Computed values

| formula | system | theory | remark | result |
|---|---|---|---|---|
| thermal ALD of Al3Sc on Al/Sc-terminated Al3Sc(111) from Sc(N(CH3)2)3, then Al(CH3)2Cl, then H2 | doses: 10 Pa for 2 s then 100 Pa for 10 s then 100 Pa for 10 s, with 5 s purges | a mean-field microkinetic model on rev-vdW-DF2 (worse than guessing on published processes) | this model missed its lab check; growth from the precursor alone may be false; the model has no sink for the precursor's carbon, so any that stays limits growth; saturation is unsure, as dense layers rebuild the surface; no growth of Al3Sc, with solid ScN favoured; that may be false, as this functional puts deposition too far uphill | net Al growth per cycle at 100 °C 0.00 atoms/nm²; net Sc growth per cycle at 100 °C 0.00 atoms/nm² |
| three-step thermal Al3Ti ALD on Al-terminated Al3Ti(110) (pulse sequence Ti(CH3CH(CH3)O)4 → AlCl3 → H2) | doses: 10 Pa for 2 s then 100 Pa for 10 s then 100 Pa for 10 s, with 5 s purges | a mean-field microkinetic model on rev-vdW-DF2 (worse than guessing on published processes) | this model missed its lab check; the model has no sink for the precursor's carbon, so any that stays limits growth; saturation is unsure, as dense layers rebuild the surface; no growth of Al3Ti, with solid TiC favoured; that may be false, as this functional puts deposition too far uphill; not yet steady | net Al growth per cycle at 100 °C -0.0096 atoms/nm²; net Ti growth per cycle at 100 °C 0.021 atoms/nm² |
| thermal AB-cycle ALD of RhAl (A = RhH(PF3)4, B = Al(CH3)3) on Al/Rh-terminated RhAl(110) | doses: 10 Pa for 2 s then 100 Pa for 10 s, with 5 s purges | a mean-field microkinetic model on optB88-vdW//rev-vdW-DF2 (worse than guessing on published processes) | this model missed its lab check; growth from the precursor alone may be false; saturation is unsure, as dense layers rebuild the surface; no growth of RhAl, with solid C favoured; that may be false, as this functional puts deposition too far uphill; not yet steady | net Al growth per cycle at 400 °C 0.022 atoms/nm²; net Rh growth per cycle at 400 °C 0.00 atoms/nm² |
| thermal ALD of CoAl on Al/Co-terminated CoAl(110) from CoCp2, then AlI3, then H2 | doses: 10 Pa for 2 s then 100 Pa for 10 s then 100 Pa for 10 s, with 5 s purges | a mean-field microkinetic model on optB88-vdW//rev-vdW-DF2 (worse than guessing on published processes) | this model missed its lab check; the model has no sink for the precursor's carbon, so any that stays limits growth; no growth of CoAl; that may be false, as this functional puts deposition too far uphill | net Al growth per cycle at 100 °C 0.00 atoms/nm²; net Co growth per cycle at 100 °C 0.00 atoms/nm²; net Al growth per cycle at 200 °C 0.00 atoms/nm²; net Co growth per cycle at 200 °C 0.00 atoms/nm²; net Al growth per cycle at 300 °C 0.00 atoms/nm²; net Co growth per cycle at 300 °C 0.00 atoms/nm² |
| thermal ALD of RuAl on Al-terminated RuAl(100) from Ru(acac)2(CO)2, then Al(CH3)3, then H2 | doses: 10 Pa for 2 s then 100 Pa for 10 s then 100 Pa for 10 s, with 5 s purges, acac: acetylacetonate | a mean-field microkinetic model on RPBE//rev-vdW-DF2 (worse than guessing on published processes) | this model missed its lab check; the model has no sink for the precursor's carbon, so any that stays limits growth; saturation is unsure, as dense layers rebuild the surface; no growth of RuAl, with solid Al2O3 favoured; that may be false, as this functional puts deposition too far uphill; not yet steady | net Al growth per cycle at 300 °C 0.052 atoms/nm²; net Ru growth per cycle at 300 °C 0.00 atoms/nm² |
| thermal ALD of TiAl on Al-terminated γ-TiAl(110) from Ti(CH3)Cl3, then Al(CH3CH(CH2)CH3)3 | doses: 10 Pa for 2 s then 100 Pa for 10 s, with 5 s purges | a mean-field microkinetic model on rev-vdW-DF2 (worse than guessing on published processes) | this model missed its lab check; growth from the precursor alone may be false; the model has no sink for the precursor's carbon, so any that stays limits growth; saturation is unsure, as dense layers rebuild the surface; self-limited growth, off the film's composition, with solid TiC favoured; not yet steady | net Al growth per cycle at 100 °C 0.00 atoms/nm²; net Ti growth per cycle at 100 °C 0.31 atoms/nm² |